First-principles data

Q: What does transition-state theory on rev-vdW-DF2//r2SCAN+rVV10 give for the reaction [C4H9S]* + Ru(tmm)(CO)3 → [C4H9S]Ru(tmm)(CO)2* + CO (Ru(tmm)(CO)3 = tricarbonyl(trimethylenemethane)ruthenium) at a full inhibitor layer of butanethiol (bound by BuSH → C4H9S* + H*; 5.1 per nm²), less one molecule per cell, on bare (001) face of TiSi₂ in the C54 structure (Strukturbericht notation) (1.57 nm² cell, gas at 10 Pa) (remark: not checked against measurements; a higher saddle may lie on the way; an unconfirmed saddle; the slab has a lower form; with estimated vibrations)?
A: The Arrhenius Ea of the reaction from the adsorbed state at 250 °C is 1.93 eV, the log10 of the rate constant from the adsorbed state in s⁻¹ at 250 °C is -7.1 and the log10 of the reactive sticking probability at 250 °C is -21.3.

Task: estimate the transition-state theory on optB88-vdW//r2SCAN+rVV10 result for the reaction [C5H7O2]* + Hf(OtBu)4 → OtBu* + [C5H7O2]Hf(OtBu)3 (Hf(OtBu)4 = tetrakis(tert-butoxo)hafnium) at a full inhibitor layer of acetylacetone (enol) (bound by Hacac + NH2* → C5H7O2* + NH3; 3.4 per nm²) on NH₂/NH-terminated amorphous Si₃N₄ (4.3 NH₂/nm², 4.3 NH/nm²) (1.16 nm² cell, gas at 10 Pa) (remark: not checked against measurements; crowded by its periodic images; from a constrained structure, not a true saddle; its edge-sharing tetrahedra may be unusually reactive; one patch of a glass that a learned potential made; the slab has a lower form; with estimated vibrations).
Answer: Arrhenius Ea of the reaction from the adsorbed state at 250 °C 7.17 eV and log10 of the rate constant from the adsorbed state in s⁻¹ at 250 °C -59.1

Q: What does transition-state theory on optB88-vdW//r2SCAN+rVV10 give for the reaction APTES → Si(OEt)2(C3H8N)* + OEt* (APTES = (3-aminopropyl)triethoxysilane) on TiN (100), bare (1.16 nm² cell, gas at 10 Pa) (remark: r2SCAN+rVV10 missed its lab check on sticking probabilities; crowded by its periodic images)?
A: The Arrhenius Ea of the reaction from the adsorbed state at 250 °C is 0.72 eV, the log10 of the rate constant from the adsorbed state in s⁻¹ at 250 °C is 7.6 and the log10 of the forward rate per site in s⁻¹ at 250 °C, ignoring the reverse reaction is 4.2.

Q: What does transition-state theory on r2SCAN+rVV10 give for the reaction [C5H7O2]* + HfI4 → I* + [C5H7O2]HfI3* at a full inhibitor layer of acetylacetone (enol) (bound by Hacac → C5H7O2* + ½ H2; 2.7 per nm²) on clean tungsten (110) surface (1.48 nm² cell, gas at 10 Pa) (remark: not checked against measurements; with estimated vibrations)?
A: The Arrhenius Ea of the reaction from the adsorbed state at 250 °C is 1.48 eV, the log₁₀ of the Arrhenius prefactor for the surface reaction starting from the adsorbed state, in s⁻¹, at 250 °C is 12.1, the log10 of the rate constant from the adsorbed state in s⁻¹ at 250 °C is -2.2, the log10 of the back-reaction rate constant in s⁻¹ at 250 °C is 1.1 and the log10 of the forward rate per site in s⁻¹ at 250 °C, ignoring the reverse reaction is -11.6.

Task: estimate the transition-state theory on optB88-vdW//r2SCAN+rVV10 result for the reaction O-H* + MoOCl4 → O-MoOCl3* + HCl at a full inhibitor layer of trimethoxy(propyl)silane (bound by Si(nPr)(OMe)3 + H* → SiC5H13O2* + CH4O; 2.8 per nm²), less one molecule per cell, on a-SiO₂ slab with 4.1 surface OH per nm² (1.45 nm² cell, gas at 10 Pa) (remark: not checked against measurements; one patch of a glass that a learned potential made; the slab has a lower form; with estimated vibrations).
Answer: Arrhenius Ea of the reaction from the adsorbed state at 400 °C 0.73 eV, log10 of the rate constant from the adsorbed state in s⁻¹ at 400 °C 6.3, log10 of the back-reaction rate constant in s⁻¹ at 400 °C 9.6, kB T² d ln k_des/dT for the gaseous product at 400 °C 0.65 eV, log10 k_des (k_des in s⁻¹) for the gaseous product at 400 °C 10.8 and log10 of the reactive sticking probability at 400 °C -2.2

Q: What does transition-state theory on r2SCAN+rVV10 give for the reaction RuCpEt(CO)2 → C9H9O2Ru* + H* (by C-H scission; RuCpEt(CO)2 = dicarbonyl(cyclopentadienyl)(ethyl)ruthenium) at a full inhibitor layer of acetylacetone (enol) (bound by Hacac → C5H7O2* + ½ H2; 2.5 per nm²) on clean ruthenium (0001) surface (1.57 nm² cell, gas at 10 Pa) (remark: not checked against measurements; the inhibitors move aside, over an unknown barrier; with estimated vibrations)?
A: The Arrhenius Ea of the reaction from the adsorbed state at 250 °C is 1.24 eV, the log₁₀ of the Arrhenius prefactor for the surface reaction starting from the adsorbed state, in s⁻¹, at 250 °C is 11.0, the log10 of the rate constant from the adsorbed state in s⁻¹ at 250 °C is -0.9, the log10 of the back-reaction rate constant in s⁻¹ at 250 °C is 6.0 and the log10 of the reactive sticking probability at 250 °C is -12.1.

Q: What does transition-state theory on HSE06-D3(BJ)//r2SCAN+rVV10 give for the reaction OctPO3H2 → C8H18O3P* + H* (by O-H scission; OctPO3H2 = octylphosphonic acid) on a-Al₂O₃ slab with 7.2 surface OH per nm² (2.22 nm² cell, gas at 10 Pa) (remark: r2SCAN+rVV10 missed its lab check on sticking probabilities; includes a surface proton's move; one patch of a glass that a learned potential made; other bonds change too; the slab has a lower form)?
A: The Arrhenius Ea of the reaction from the adsorbed state at 250 °C is 0.68 eV, the log10 of the rate constant from the adsorbed state in s⁻¹ at 250 °C is 6.4 and the log10 of the forward rate per site in s⁻¹ at 250 °C, ignoring the reverse reaction is 4.2.

Q: What does transition-state theory on rev-vdW-DF2//r2SCAN+rVV10 give for the reaction SiMe3Cl → SiMe3* + Cl* (SiMe3Cl = chlorotrimethylsilane) on clean copper (111) surface (0.88 nm² cell, gas at 10 Pa) (remark: this method missed its lab check on sticking probabilities)?
A: The Arrhenius Ea of the reaction from the adsorbed state at 250 °C is 1.00 eV, the log10 of the rate constant from the adsorbed state in s⁻¹ at 250 °C is 2.5, the log10 of the back-reaction rate constant in s⁻¹ at 250 °C is 1.5 and the log10 of the forward rate per site in s⁻¹ at 250 °C, ignoring the reverse reaction is -5.6.

Q: What does transition-state theory on optB88-vdW//r2SCAN+rVV10 give for the reaction HfCl4 → HfCl3* + Cl* at a full inhibitor layer of ethanol (bound by EtOH + OH* → C2H5O* + H2O; 5.6 per nm²), less one molecule per cell, on native copper oxide modeled as Cu₂O(100) with 5.6 bridging OH nm⁻² (1.43 nm² cell, gas at 10 Pa) (remark: not checked against measurements; a higher saddle may lie on the way; with estimated vibrations)?
A: The Arrhenius Ea of the reaction from the adsorbed state at 250 °C is 0.29 eV, the log10 of the rate constant from the adsorbed state in s⁻¹ at 250 °C is 10.1 and the log10 of the forward rate per site in s⁻¹ at 250 °C, ignoring the reverse reaction is 4.1.

Task: estimate the transition-state theory on rev-vdW-DF2//r2SCAN+rVV10 result for the reaction Mo(CO)6 → Mo(CO)5* + CO* at a full inhibitor layer of trimethylamine (bound by NMe3 → C3H8N* + ½ H2; 3.3 per nm²) on clean molybdenum (110) surface (1.54 nm² cell, gas at 10 Pa) (remark: not checked against measurements; from a constrained structure, not a true saddle; the rate leaves out the wait in a deeper state, so may be far too fast; the top may be a constrained point on the way into the layer; with estimated vibrations).
Answer: Arrhenius Ea of the reaction from the adsorbed state at 250 °C 0.30 eV, log10 of the rate constant from the adsorbed state in s⁻¹ at 250 °C 7.9, log10 of the back-reaction rate constant in s⁻¹ at 250 °C -5.6 and log10 of the reactive sticking probability at 250 °C -5.3

Task: estimate the transition-state theory on HSE06-D3(BJ)//r2SCAN+rVV10 result for the reaction O-H* + HfCl4 → O-HfCl3* + HCl at a full inhibitor layer of pyrrole (bound by pyrrole + OH* → C4H4N* + H2O; 3.3 per nm²), less one molecule per cell, on amorphous HfO2 with 6.7 OH per nm² (1.19 nm² cell, gas at 10 Pa) (remark: not checked against measurements; one patch of a glass that a learned potential made; with estimated vibrations).
Answer: Arrhenius Ea of the reaction from the adsorbed state at 250 °C 1.48 eV, log10 of the rate constant from the adsorbed state in s⁻¹ at 250 °C -1.1, log10 of the back-reaction rate constant in s⁻¹ at 250 °C 10.3, log10 k_des (k_des in s⁻¹) for the gaseous product at 250 °C 13.0 and log10 of the reactive sticking probability at 250 °C 0.0